DFT results

Compound & Space group & Theory & Formation energy [eV/atom] \\
\hline
CsCu3Se2 & P-3m1 & DFT-PBEsol & -0.39 \\
HfZrSe2Te2 & P-3m1 & rVV10 & -1.03 \\
NbTiMo2Si4 & Pm & DFT-r2SCAN & -0.48 \\
SnCd4Se2Te3 & R3m & PET-MAD-S 1.6 (machine-learned potential) & -0.47 \\